{"compound": "Ba2BiSbO4Cl2", "space_group": "Amm2, #38", "method": "HSE03", "remark": "doubtful: it includes the strain energy of another functional's geometry", "excess enthalpy over a mechanical mixture of Cmcm BaSbO2Cl and Cmcm BaBiO2Cl [meV/atom]": -0.828}